DFT results

a collision-limit estimate on ωB97M-V//PBE0-D3(BJ) with Lindemann falloff predicts that the gas-phase reaction Al(CH3)2Br → Al(CH3)2 + Br (remark: not checked against measurements) has a log10 of the upper limit to the rate constant in s⁻¹ at 300 °C in 100 Pa of N2 of -24.2.
r2SCAN on r2SCAN+rVV10 geometries gives a C atom (in CH3; bonded to 3 H, and to 2 Ru of the surface) of reacted SiMe3F (split into C2H6FSi (on Ru) and CH3 (on Ru)) on clean (110) surface of RuAl (θ = 1.00 nm⁻²) (remark: other products may be lower) a Bader effective charge of carbon in the ground state of -0.33 e, a final-state partial charge on C from Bader analysis, including the charge of the core hole of -1.11 e and a core-hole-induced increase in the adsorbate's Bader electron count (overestimates CT) of 0.72.
DD-PBE0 on HSE06 geometries gives a N_Ga center in gallium nitride (GaN) (charge -1, spin 1/2, about Cs symmetry, nucleus: Ga with 4 N at 1.85 to 1.97 Å, 3.65 Å from the atom with the most spin, mean of 2 alike) a ⁶⁹Ga quadrupolar coupling constant C_Q of -28.5 MHz and a site spin magnetisation (Voronoi-cell integration) of 0.000 electrons.
r2SCAN+rVV10 predicts that one Ti atom on a substrate-free 1T-PtS2 single layer with an isolated S vacancy in the upper atomic plane of S (adatom site after deposition from below) (remark: this method missed its lab check) has a vertical displacement from the sheet midplane, upward positive of -2.18 Å.
ωB97M-V//ωB97X-D3(BJ) predicts that the Br-loss channel forming WCl2⁻ in DEA to gaseous WCl2Br (remark: not checked against measurements; includes a large, rough spin-orbit shift; a ground state's spin is unsure) has a minimum energy thermochemically required for the reaction at 0 K of 1.60 eV.
LAK on r2SCAN geometries predicts that an O atom (bonded to 2 Ga and 1 Zn; 3.79 Å from the defect) at interstitial H (charge +1; as a hydroxyl; nearest metals Ga at 2.4 Å, Zn at 2.5 Å, Zn at 2.8 Å, Zn at 2.9 Å and Zn at 2.9 Å) in amorphous In-Ga-Zn oxide (In:Ga:Zn = 1:3:2) (remark: such values missed their lab check; a learned potential made the glass) has a ¹⁷O C_Q of 5.14 MHz.
transition-state theory on RPBE//r2SCAN+rVV10 gives the ligand transfer F* + SiCl4 → Cl* + SiFCl3, which hands Cl to a top Al atom (originally bonded to 5 F) on surface site with coordination number 5 on α-AlF3(01-12) (simulation cell with a 1.92 nm² cross-section parallel to the surface) (remark: r2SCAN+rVV10 missed its lab check on barriers; the products lie above the transition state; this method's largest rise lies between other states) a log10 of the pseudo-first-order rate constant in s⁻¹ per free site, from the gas at 1 Torr and 150 °C of -10.5, a log10 of the pseudo-first-order rate constant in s⁻¹ per free site, from the gas at 1 Torr and 250 °C of -8.4 and a log10 of the pseudo-first-order rate constant in s⁻¹ per free site, from the gas at 1 Torr and 350 °C of -7.0.
r2SCAN+rVV10//rev-vdW-DF2 gives the reaction Rh(hfac)(CO)2* + O* → Rh(CF3C(O)CC(CF3)O)(CO)2* + OH* on Rh(211) (hfac: hexafluoroacetylacetonate) (remark: this method puts whole depositions too far uphill; the slab's lower magnetic state isn't used) a surface reaction energy ΔE, each adsorbate in its own cell of -0.23 eV.
r2SCAN+rVV10 predicts that ZrO2 in the monoclinic P21/c phase (in-plane lattice fixed to the polar phase's (001) plane at +1% biaxial strain, most stable orientation of this phase) (remark: not checked against measurements) has an energy relative to the polar orthorhombic Pca2_1 film of -33.9 meV per formula unit.
harmonic transition-state theory on RPBE//rev-vdW-DF2 gives the dissociation of adsorbed AlHBr2 into adsorbed AlBr2 and H on W(110) a log10(k_f/s⁻¹) at 200 °C of 11.5, a log10(k_f/s⁻¹) at 300 °C of 11.9, a log10(k_f/s⁻¹) at 400 °C of 12.1 and a log10 of the reactive uptake coefficient per gas-surface collision at T = 300 °C of 0.0.
ωB97M-V/C-PCM//B3LYP-D4 predicts that Si–Si bond breaking by H3PO4 attack on SiH(SiH3)2-SiH3 in water (cluster model for Si) (3 additional explicit water molecules, 1 M etchant, direct pathway without adduct formation) (remark: this method missed its lab check) has a free energy of the pre-reaction complex with respect to the isolated reactants at 25 °C of 39.3 kJ mol⁻¹, a Gibbs energy at 25 °C of the activated complex (forming Si···O, breaking Si···Si, transfer of 2 H) minus that of the isolated reactants of 151.4 kJ mol⁻¹ and a ΔG of the product complex vs. separated reactants (25 °C) of -31.8 kJ mol⁻¹.
r2SCAN gives an In atom (bonded to 4 O and 1 H; to 5 O without the defect; 1.89 Å from the defect) at an O vacancy holding one H (charge +1; as H on metal; the missing O was bonded to 1 In, 1 Ga and 1 Zn; nearest metals Ga at 1.8 Å, In at 2.0 Å, Zn at 2.8 Å, In at 3.4 Å and Zn at 3.7 Å) in In-Ga-Zn oxide (amorphous, 5:1:6 metal atomic ratio) (remark: not checked against measurements; a learned potential made the glass; without the cell's charged background, about 0.2 eV higher per unit of positive charge; with the core hole its sign may differ) an In 1s binding energy shift in the initial-state approximation, relative to the In mean in the pristine film of 0.57 eV and an initial-state chemical shift of the In 1s XPS binding energy from the same atom's defect-free value of 0.72 eV.
optB88-vdW//rev-vdW-DF2 predicts that Mo(PF3)* → Mo* + PF3* on Si-terminated MoSi2(112) in its tetragonal structure (remark: the same calculation in rev-vdW-DF2 missed its lab check) has a forward activation barrier from the adsorbed reactant of 1.29 eV.
ωB97M-V/SMD//B3LYP-D4 predicts that the aqueous cleavage of the Si-As bond of SiH2(OH)-AsH2 (a cluster model of arsenic-doped silicon) by HF2⁻ (plus 3 explicit H2O, etchant conc. 1 M, proceeding associatively) (remark: this method missed its lab check) has a ΔG‡ component at 25 °C from the electronic energy in vacuum of -63.8 kJ mol⁻¹, a continuum solvation contribution to ΔG‡ at 25 °C of 51.6 kJ mol⁻¹, a contribution of the zero-point energy change to the free energy of activation at 25 °C of 8.4 kJ mol⁻¹, a thermal enthalpy term in the activation free energy at 25 °C of 0.9 kJ mol⁻¹ and an entropic contribution (−TΔS‡) to the Gibbs free energy of activation at 25 °C of 46.7 kJ mol⁻¹.
HSE06 gives the Σ83 (735)[11-2] symmetric tilt grain boundary in rock-salt MgO (remark: not checked against measurements) a W_sep (work of separation) of 2.20 J/m^2.
DD-PBE0 gives interstitial H in amorphous InGaZnO4 of low density (5.53 g/cm³) (168-atom sample no. 5) (remark: a learned potential made the glass; the activation energy is too high, to judge by measurements) a long-range diffusion barrier relative to the most stable site, q = +1 of 1.58 eV.
HSE06-D3(BJ)//r2SCAN+rVV10 predicts that the etch step (*Ge)SiCl3 → *GeCl + SiCl2(g) (SiCl2 leaving; once the site has reacted with 2 HCl) on Cl-covered Si0.5Ge0.5(100) surface (2×1, 1 Cl on each dimer atom) (Si center with initial d(Si–Cl) = 2.03, 2.03, 2.04 Å and d(Si–Ge) = 2.43 Å, breaking both the 2.03 and 2.43 Å bonds, cell area 1.22 nm²) (remark: not checked against measurements; includes the strain of a crowded layer; may include the relief of strain in an etched pit; one random arrangement of the alloy) has a reaction energy (to the adsorbed products, before desorption) of 1.48 eV.
r2SCAN gives an In atom (bonded to 5 O at 2.11 to 2.19 Å) in In-Ga-Zn oxide (amorphous, 2:1:1 metal atomic ratio) (quenched sample no. 3, free of defects) (remark: such values missed their lab check, which had only other elements; a learned potential made the glass) a C_Q(¹¹⁵In) of 261 MHz and an asymmetry parameter of the nuclear quadrupole interaction of 0.11.
PBEsol predicts that the band of the bend of CH bonded to two C and Ru (mixed with the bend of NH bonded to C and Ru; C-C stretch of CH bonded to two C and Ru; the 4th highest in wavenumber of 7 such; 3 modes per cell) at the reacting site after the step aniline → NHPh* + H* (aniline dissociates at a bond to H) on pristine Ru(0001) slab (cell covering 1.0 square nanometres) (remark: such values missed their lab check in r2SCAN+rVV10; the product may have lower forms) has a harmonic vibrational frequency (intensity-weighted average) of 1077 cm-1.
ωB97M-V//ωB97X-D3(BJ) gives gaseous NiI(NH2) (name: amidoiodonickel) (remark: not checked against measurements) an IE_v of 8.98 eV and an adiabatic EA of 2.22 eV.
transition-state theory on optB88-vdW//r2SCAN+rVV10 gives the reaction C4H4N* + H2O → pyrrole + OH* at a full inhibitor layer of pyrrole (bound by pyrrole + OH* → C4H4N* + H2O; 3.3 per nm²) on OH-terminated amorphous HfO2 (6.7 OH nm⁻²) (1.19 nm² supercell, gas pressure 10 Pa) (remark: r2SCAN+rVV10 missed its lab check on layers' densities and losses; one patch of a glass that a learned potential made) an Arrhenius-form activation energy for release of the gaseous product from the surface at 250 °C of 0.87 eV and a log10[k_des(product) (s⁻¹)] at 250 °C of 8.3.
RPBE//r2SCAN+rVV10 gives the reaction OH* + aniline → NHPh* + H2O (surface group's replacement) on α-cristobalite SiO2(101) with 4.9 single Si-OH groups per nm² (cell cross-section 1.63 nm² parallel to the surface) (remark: not checked against measurements) an activation barrier from the adsorbed state of 1.95 eV, a ΔE‡ measured from the infinitely separated reactants of 1.81 eV, a ΔE‡_rev (adsorbed products) of 1.20 eV and an overall barrier height, largest energy difference between any state and a later, higher one, counting desorption of 2.06 eV.
r2SCAN+rVV10//rev-vdW-DF2 predicts that solid-state Ru(C5H5)(CO)2I (molecular crystal, SG P21/c, 4 f.u./primitive cell, disordered structure treated as ordered) (remark: the same calculation in rev-vdW-DF2 missed its lab check on differences between like compounds) has a static sublimation energy without vibrational contributions of 107.2 kJ mol⁻¹ and a molar sublimation enthalpy Δ_subH_m(298 K) of 102.1 kJ mol⁻¹.
rev-vdW-DF2 gives the (001) surface of CuAl2 (I4/mcm) (outer planes as cut: Al4/Cu2/Al4/Cu2 at depths of 0.0/1.2/2.4/3.7 Å, axes: 6.0 × 6.0 × 4.9 Å) (remark: not checked against measurements) a γ_surf (at mid-range chemical potentials) of 1.05 J/m^2, a γ_surf (Al-poor limit) of 1.08 J/m^2 and a γ_surf (Al-rich limit) of 1.03 J/m^2.